With DFT (r2SCAN), we obtain for LaCu2Sn (space group Pmmn) a nearest-neighbour Cu–Cu distance of 2.66 Å, a d_NN(Cu–Sn) of 2.66 Å and a d_NN(La–Cu) of 3.06 Å. Calculations on Nb2Ni9Pd (space group P4/mmm) with DFT (r2SCAN) yield a d_NN(Nb–Ni) of 2.49 Å, a nearest-neighbour Ni–Ni distance of 2.54 Å and a d_NN(Ni–Pd) of 2.57 Å. Calculations on Ba3Mg4Zn4 (space group Immm) with DFT (r2SCAN) yield a d_NN(Mg–Zn) of 2.91 Å and a d_NN(Ba–Zn) of 3.39 Å. With DFT (r2SCAN), we obtain for BaAu4Al4 (space group I4/m) a d_NN(Au–Al) of 2.56 Å and a d_NN(Ba–Au) of 3.43 Å. With DFT (r2SCAN), we obtain for ScIrGe (space group P-62m) a d_NN(Ir–Ge) of 2.53 Å and a d_NN(Sc–Ge) of 2.78 Å. With DFT (r2SCAN), we obtain for TiPt12Ga3 (space group P4/mmm) a d_NN(Pt–Ga) of 2.72 Å, a nearest-neighbour Pt–Pt distance of 2.74 Å and a d_NN(Ti–Pt) of 2.74 Å. With DFT (r2SCAN), we obtain for BaPdAuAl2 (space group P4/nmm) a d_NN(Pd–Al) of 2.54 Å, a d_NN(Au–Al) of 2.66 Å and a d_NN(Ba–Pd) of 3.43 Å. With DFT (r2SCAN), we obtain for Na2LaPuS4 (space group P2/m) a d_NN(Pu–S) of 2.82 Å, a d_NN(La–S) of 2.88 Å and a d_NN(Na–S) of 2.94 Å.